Simulation summary

A nearest-neighbor F_{O}–Ti_{Hf} pair in HZO (No. 7) (polar orthorhombic phase, Hf and Zr in alternate (001) planes, charge -1, spin 1, on the O site with 2 Hf and 1 Zr at a mean 2.11 Å, about C1 symmetry, nucleus: O with 2 Zr at 2.11 to 2.18 Å, 1 Ti at 2.16 Å and 1 Hf at 2.17 Å, 2.16 Å from the atom with the most spin) was studied in r2SCAN on HSE06 geometries, where its ¹⁷O NQCC equals -1.15 MHz and its net spin within the atom's Voronoi cell equals 0.030 electrons. Ga on Zr's site next to N on O's site in monoclinic ZrO2 (P21/c) (charge +3, spin 1/2, on the O site with 3 Zr at a mean 2.09 Å, about C1 symmetry, nucleus: O with 1 N at 1.35 Å and 2 Zr at 2.19 to 2.31 Å, 1.35 Å from the atom with the most spin) was studied in r2SCAN on HSE06 geometries, where its ¹⁷O NQCC equals -12.6 MHz and its net spin within the atom's Voronoi cell equals 0.122 electrons. A nearest-neighbor Y_{Hf}–H_{i} pair in zircon-type hafnium silicate (charge +1, spin 1/2, about C1 symmetry, nucleus: O with 1 Si at 1.60 Å and 2 Hf at 2.12 to 2.26 Å, 2.63 Å from the atom with the most spin) was studied in PBEsol on HSE06 geometries (remark: the sign means little, as η is near 1), where its ¹⁷O NQCC equals -1.88 MHz. Within r2SCAN on HSE06 geometries, a nearest-neighbor Mg_{Si}–S_{O} pair in alpha-quartz silica (charge -1, spin 1/2, about C1 symmetry, nucleus: O with 2 Si at 1.61 Å, 3.04 Å from the atom with the most spin) is found to have a ¹⁷O NQCC of -5.08 MHz and a net spin within the atom's Voronoi cell of 0.026 electrons. Within r2SCAN on HSE06 geometries, a nearest-neighbor Ta_{Hf}–N_{i} pair in monoclinic hafnium oxide (No. 14) (charge -3, spin 1/2, about C1 symmetry, nucleus: O with 1 Ta at 2.00 Å and 2 Hf at 2.03 Å, 2.0 Å from the atom with the most spin) is found to have a ¹⁷O NQCC of 2.07 MHz and a net spin within the atom's Voronoi cell of 0.035 electrons. A nearest-neighbor O_{i}–O_{i} pair in cubic yttrium oxide (charge +1, spin 1/2, about C1 symmetry, nucleus: O with 4 Y at 2.21 to 2.33 Å, 2.88 Å from the atom with the most spin) was studied in r2SCAN on HSE06 geometries, where its ¹⁷O NQCC equals -1.05 MHz and its net spin within the atom's Voronoi cell equals 0.028 electrons. Within PBEsol on HSE06 geometries, a nearest-neighbor P_{Si}–H_{i} pair in zircon (ZrSiO4) (charge -1, spin 1/2, about C1 symmetry, nucleus: O with 1 Si at 1.61 Å and 2 Zr at 2.20 to 2.22 Å, 2.22 Å from the atom with the most spin) (remark: this charge is never the stable one; the sign means little, as η is near 1) is found to have a ¹⁷O NQCC of 2.42 MHz. Within DD-PBE0 on HSE06 geometries, a nearest-neighbor Ga_{Al}–Mg_{Al} pair in alpha-alumina (No. 167) (charge +1, spin 1, about C1 symmetry, nucleus: O with 3 Al at 1.83 to 1.92 Å and 1 Mg at 1.96 Å, 4.24 Å from the atom with the most spin) (remark: the sign means little, as η is near 1) is found to have a ¹⁷O NQCC of 1.91 MHz. Within r2SCAN on HSE06 geometries, a nearest-neighbor N_{O}–Y_{Ti} pair in anatase (titanium dioxide) (charge -1, spin 1/2, about C2v symmetry, nucleus: O with 2 Ti at 1.85 to 1.93 Å and 1 Y at 2.14 Å, 2.73 Å from the atom with the most spin, mean of 2 alike) (remark: this charge is never the stable one) is found to have a ¹⁷O NQCC of -0.49 MHz and a net spin within the atom's Voronoi cell of 0.004 electrons. Within r2SCAN on HSE06 geometries, a nearest-neighbor Sc_{Mg}–V_{Mg} pair in B1 magnesium oxide (charge 0, spin 1/2, about Cs symmetry, nucleus: O with 5 Mg at 2.00 to 2.06 Å, 3.06 Å from the atom with the most spin) (remark: HSE06, which gave the structure, may spread the hole too far) is found to have a ¹⁷O NQCC of 0.98 MHz and a net spin within the atom's Voronoi cell of 0.058 electrons. A nearest-neighbor H_{i}–H_{i} pair in α-quartz germanium dioxide (No. 152) (charge +1, spin 1/2, about C1 symmetry, nucleus: O with 1 H at 0.98 Å and 2 Ge at 1.80 to 2.19 Å, 2.19 Å from the atom with the most spin) was studied in r2SCAN on HSE06 geometries (remark: this charge is never the stable one), where its ¹⁷O NQCC equals 7.24 MHz and its net spin within the atom's Voronoi cell equals 0.122 electrons. Within r2SCAN on HSE06 geometries, a nearest-neighbor Cl_{O}–Mg_{Ga} pair in monoclinic gallium oxide (charge +1, spin 1/2, on the O site with 3 Ga at a mean 1.91 Å and the Ga site with 6 O at a mean 2.00 Å, about C1 symmetry, nucleus: O with 2 Ga at 1.92 to 2.09 Å and 1 Mg at 2.17 Å, with the most spin) is found to have a ¹⁷O NQCC of -10.9 MHz and a net spin within the atom's Voronoi cell of 0.730 electrons.